Calculated properties

formula, system, method, remark, result
wurtzite GaN with Y on 16.7% of the cation sites, "(0001) film at -1% biaxial strain, one quasi-random Ga40Y8N48 cell, single domain", r²SCAN, not checked against measurements, elastic stiffness C11 296 GPa; elastic stiffness C12 140 GPa; elastic stiffness C13 116 GPa; elastic stiffness C33 298 GPa; elastic stiffness C44 73 GPa
amorphous SiO2 with 4.1 OH per nm², "RuO4 adsorbed on a full inhibitor layer of acetic acid (bound by AcOH + OH* → C2H3O2* + H2O; 3.4 per nm²), 1.45 nm² cell", HSE06-D3(BJ)//r2SCAN+rVV10, not checked against measurements; one patch of a glass that a learned potential made; the slab has a lower form, energy change on adsorption of the intact molecule (negative if bound) -0.58 eV